Simulation summary

- Sc2V2O7 (Fd-3m): r2SCAN highest magnetic moment on any atom 0.80 μB, magnetic polarization J 0.21 T, min(E_non-FM) − E_FM 8 meV per magnetic atom